Computed values

- zinc-blende SiGe [F-43m, #216], germanium self-interstitial, an ordered alloy, charge +1, spin 1/2, about Cs symmetry, nucleus: Ge with 4 Ge at 2.44 to 2.60 Å and 1 Si at 2.47 Å, part of the defect, 2.47 Å from the atom with the most spin: HSE06 (remark: this charge is never the stable one; the isotropic part lacks core polarization) ⁷³Ge A-tensor principal component with the smallest absolute value -31.3 MHz, ⁷³Ge hyperfine principal value A2 (ordered by magnitude) -31.7 MHz, largest-magnitude principal value of the ⁷³Ge hyperfine tensor -36.4 MHz
- α-quartz SiO2 [P3221], Ge on Si's site next to interstitial O, charge +1, spin 1/2, about C1 symmetry, nucleus: Ge with 4 O at 1.69 to 1.93 Å, part of the defect, 1.93 Å from the atom with the most spin: HSE06 (remark: the isotropic part lacks core polarization) ⁷³Ge A-tensor principal component with the smallest absolute value 2.81 MHz, ⁷³Ge hyperfine principal value A2 (ordered by magnitude) 3.08 MHz, largest-magnitude principal value of the ⁷³Ge hyperfine tensor 3.14 MHz
- diamond-cubic Ge, divacancy, at the measured lattice, charge -1, spin 1/2, about Cs symmetry, nucleus: Ge with 4 Ge at 2.45 to 2.50 Å, 2.5 Å from the atom with the most spin, mean of 2 alike, the higher in isotropic coupling's size of 2 such: HSE06 (remark: this charge is never the stable one; may be spin-contaminated; the isotropic part lacks core polarization) ⁷³Ge A-tensor principal component with the smallest absolute value -13.6 MHz, ⁷³Ge hyperfine principal value A2 (ordered by magnitude) -14.3 MHz, largest-magnitude principal value of the ⁷³Ge hyperfine tensor -22.5 MHz